Task: estimate the DFT-PBEsol result for Pt₃AuAg in P-1, No. 2.
Answer: mean Pt–neighbor distance (12 nearest neighbors) 2.805 Å